r2SCAN+rVV10//rev-vdW-DF2 gives the reaction Mo(N(CH3)2)4(g) → Mo(s) + 4 HCN(g) + 4 H2(g) + 4 CH3(g) (remark: this method missed its lab check, putting depositions too far uphill) a reaction energy (electronic) of 13.49 eV, a Gibbs reaction energy at 200 °C, all gases at 1 bar each of 4.03 eV, a Gibbs reaction energy at 300 °C, all gases at 1 bar each of 2.40 eV and a Gibbs reaction energy at 400 °C, all gases at 1 bar each of 0.78 eV.

rev-vdW-DF2 predicts that the reaction RuCp2(g) + 25/2 O2(g) → Ru(s) + 10 CO2(g) + 5 H2O(g) (remark: this method missed its lab check, putting depositions too far uphill) has a reaction energy (electronic) of -52.77 eV, a Gibbs reaction energy at 200 °C, all gases at 1 bar each of -53.22 eV, a Gibbs reaction energy at 300 °C, all gases at 1 bar each of -53.39 eV and a Gibbs reaction energy at 400 °C, all gases at 1 bar each of -53.58 eV.

rev-vdW-DF2 predicts that the reaction 3/2 [RhCl(CO)2]2(g) + 11/2 SiH3N(CH3)2(g) → Rh3Si4(s) + 11/2 CH3NCH2(g) + 3/2 SiCl2(g) + 6 CO(g) + 11 H2(g) (remark: this method missed its lab check, putting depositions too far uphill) has a reaction energy (electronic) of 7.01 eV, a Gibbs reaction energy at 200 °C, all gases at 1 bar each of -5.12 eV, a Gibbs reaction energy at 300 °C, all gases at 1 bar each of -7.28 eV and a Gibbs reaction energy at 400 °C, all gases at 1 bar each of -9.46 eV.

RPBE//rev-vdW-DF2 gives the reaction Ni(EtCp)2(g) + 2 SiH4(g) → NiSi2(s) + 2 cyclo[C(CCH2)CHCHCHCH](g) + 7 H2(g) (remark: this method missed its lab check, putting depositions too far uphill) a reaction energy (electronic) of 3.71 eV, a Gibbs reaction energy at 200 °C, all gases at 1 bar each of -0.75 eV, a Gibbs reaction energy at 300 °C, all gases at 1 bar each of -1.50 eV and a Gibbs reaction energy at 400 °C, all gases at 1 bar each of -2.26 eV.

r2SCAN+rVV10//rev-vdW-DF2 predicts that the reaction 1/2 [IrCl3]2(g) + 1/2 SiH3CH3(g) → Ir(s) + 1/2 SiCl3CH3(g) + 3/2 HCl(g) (remark: this method missed its lab check, putting depositions too far uphill) has a reaction energy (electronic) of -3.39 eV, a Gibbs reaction energy at 200 °C, all gases at 1 bar each of -3.98 eV, a Gibbs reaction energy at 300 °C, all gases at 1 bar each of -4.10 eV and a Gibbs reaction energy at 400 °C, all gases at 1 bar each of -4.21 eV.

r2SCAN+rVV10//rev-vdW-DF2 gives the reaction Ru(acac)2(CO)2(g) + 6 Al(C2H5)3(g) → RuAl6(s) + 2 CH3CCC(CH3)O(g) + 11 C2H4(g) + 7 C2H6(g) + 2 CO(g) + H2(g) + 2 H2O(g) (acac: acetylacetonate) (remark: this method missed its lab check, putting depositions too far uphill) a reaction energy (electronic) of 9.28 eV, a Gibbs reaction energy at 200 °C, all gases at 1 bar each of -3.52 eV, a Gibbs reaction energy at 300 °C, all gases at 1 bar each of -5.96 eV and a Gibbs reaction energy at 400 °C, all gases at 1 bar each of -8.36 eV.

optB88-vdW//rev-vdW-DF2 gives the reaction 8 AlH3(N(CH3)3)(g) + TaBr5(g) → Al3Ta(s) + 5 AlH2Br(g) + 8 N(CH3)3(g) + 7 H2(g) (remark: this method missed its lab check, putting depositions too far uphill) a reaction energy (electronic) of 2.94 eV, a Gibbs reaction energy at 200 °C, all gases at 1 bar each of -4.77 eV, a Gibbs reaction energy at 300 °C, all gases at 1 bar each of -6.22 eV and a Gibbs reaction energy at 400 °C, all gases at 1 bar each of -7.68 eV.

optB88-vdW//rev-vdW-DF2 gives the reaction Co(acac)3(g) + 2 SiCl4(g) + 5/2 H2(g) → CoSi2(s) + 2 CH2CO(g) + 7/2 C2H4(g) + 4 CO(g) + 8 HCl(g) (acac: acetylacetonate) (remark: this method missed its lab check, putting depositions too far uphill) a reaction energy (electronic) of 15.92 eV, a Gibbs reaction energy at 200 °C, all gases at 1 bar each of 5.60 eV, a Gibbs reaction energy at 300 °C, all gases at 1 bar each of 3.67 eV and a Gibbs reaction energy at 400 °C, all gases at 1 bar each of 1.77 eV.

r2SCAN+rVV10//rev-vdW-DF2 predicts that the reaction MoOCl4(g) + 5/3 Si3H8(g) → MoSi2(s) + 2 SiCl2(g) + SiO(g) + 20/3 H2(g) (remark: this method missed its lab check, putting depositions too far uphill) has a reaction energy (electronic) of 0.46 eV, a Gibbs reaction energy at 200 °C, all gases at 1 bar each of -3.76 eV, a Gibbs reaction energy at 300 °C, all gases at 1 bar each of -4.55 eV and a Gibbs reaction energy at 400 °C, all gases at 1 bar each of -5.35 eV.

rev-vdW-DF2 predicts that the reaction Co(iPr-amd)2(g) + AlH3(N(CH3)3)(g) → CoAl(s) + 2 CH3CN(g) + 6 C2H4(g) + 3 HCN(g) + 13/2 H2(g) (iPr-amd: N,N'-diisopropylacetamidinate) (remark: this method missed its lab check, putting depositions too far uphill) has a reaction energy (electronic) of 11.49 eV, a Gibbs reaction energy at 200 °C, all gases at 1 bar each of -1.55 eV, a Gibbs reaction energy at 300 °C, all gases at 1 bar each of -3.84 eV and a Gibbs reaction energy at 400 °C, all gases at 1 bar each of -6.14 eV.

optB88-vdW//rev-vdW-DF2 predicts that the reaction RuH2(PF3)4(g) + Al(CH3)3(g) → RuAl(s) + 4 PF3(g) + 1/2 C2H6(g) + 2 CH4(g) (remark: this method missed its lab check, putting depositions too far uphill) has a reaction energy (electronic) of -0.66 eV, a Gibbs reaction energy at 200 °C, all gases at 1 bar each of -3.59 eV, a Gibbs reaction energy at 300 °C, all gases at 1 bar each of -4.18 eV and a Gibbs reaction energy at 400 °C, all gases at 1 bar each of -4.76 eV.

r2SCAN+rVV10//rev-vdW-DF2 predicts that the reaction IrH(CO)4(g) → Ir(s) + 7/4 C(s) + 2 CO2(g) + 1/4 CH4(g) (remark: this method missed its lab check, putting depositions too far uphill) has a reaction energy (electronic) of -2.81 eV, a Gibbs reaction energy at 200 °C, all gases at 1 bar each of -3.07 eV, a Gibbs reaction energy at 300 °C, all gases at 1 bar each of -3.14 eV and a Gibbs reaction energy at 400 °C, all gases at 1 bar each of -3.21 eV.

RPBE//rev-vdW-DF2 predicts that the reaction Rh(EtCp)(cod)(g) + 9/4 (CH3)3CNH2(g) → Rh(s) + 87/8 C2H4(g) + 9/4 HCN(g) (cod: 1,5-cyclooctadiene) (remark: this method missed its lab check, putting depositions too far uphill) has a reaction energy (electronic) of 8.74 eV, a Gibbs reaction energy at 200 °C, all gases at 1 bar each of -0.34 eV, a Gibbs reaction energy at 300 °C, all gases at 1 bar each of -2.02 eV and a Gibbs reaction energy at 400 °C, all gases at 1 bar each of -3.68 eV.

RPBE//rev-vdW-DF2 predicts that the reaction NbBr5(g) + 13/4 SiH3N(CH3)2(g) → NbSi2(s) + 5/4 SiBr4(g) + 13/4 CH3NCH2(g) + 13/2 H2(g) (remark: this method missed its lab check, putting depositions too far uphill) has a reaction energy (electronic) of 2.40 eV, a Gibbs reaction energy at 200 °C, all gases at 1 bar each of -2.14 eV, a Gibbs reaction energy at 300 °C, all gases at 1 bar each of -2.92 eV and a Gibbs reaction energy at 400 °C, all gases at 1 bar each of -3.72 eV.

r2SCAN+rVV10//rev-vdW-DF2 gives the reaction PtSi(s) + Pt(MeCp)(CH3)3(g) → Pt2Si(s) + 5 C(s) + 4 CH4(g) (remark: this method missed its lab check, putting depositions too far uphill) a reaction energy (electronic) of -5.88 eV, a Gibbs reaction energy at 200 °C, all gases at 1 bar each of -7.52 eV, a Gibbs reaction energy at 300 °C, all gases at 1 bar each of -7.82 eV and a Gibbs reaction energy at 400 °C, all gases at 1 bar each of -8.11 eV.

optB88-vdW//rev-vdW-DF2 gives the reaction 3 MoCl4(g) + SiHCl3(g) + 7 H2(g) → Mo3Si(s) + 15 HCl(g) (remark: this method missed its lab check, putting depositions too far uphill) a reaction energy (electronic) of 3.70 eV, a Gibbs reaction energy at 200 °C, all gases at 1 bar each of 1.34 eV, a Gibbs reaction energy at 300 °C, all gases at 1 bar each of 0.84 eV and a Gibbs reaction energy at 400 °C, all gases at 1 bar each of 0.34 eV.